Calculated properties

DFT (LDA) gives wz-Al₀.₆₇Sc₀.₃₃N with a cation-site La concentration of 8.33% ((0001) thin film, in-plane biaxial strain +2%, one Al₂₈Sc₁₆La₄N₄₈ quasirandom supercell, homogeneous ferroelectric switching along the path through the planar h-BN-like configuration) (remark: the same calculation in r2SCAN+rVV10 missed its lab check; real films switch at far lower fields) a forward intrinsic coercive field (maximum-slope estimate from the switching path) of 16.8 MV/cm and an intrinsic E_c from the steepest slope of the path (backward) of 17.2 MV/cm.
DFT (r2SCAN) gives diffusion of Al-site Ca via Al vacancies in aluminum nitride (AlN) (path: the lowest for long-range travel within one plane, charge -4) (remark: the pair may not be bound; not checked against measurements) an activation energy for migration of 2.64 eV, a migration volume ΔV_m = ∂E_m/∂P of -1.4 Å3, a strain derivative of the migration barrier for biaxial strain in the (001) plane (tensile positive) of 68 meV/%, a (∂E_m/∂ε)_min over orientations, uniaxial stress along [100], tension positive of -64 meV/% and a max. dE_m/dε over orientations (uniaxial stress ∥ [100], tensile ε > 0) of 134 meV/%.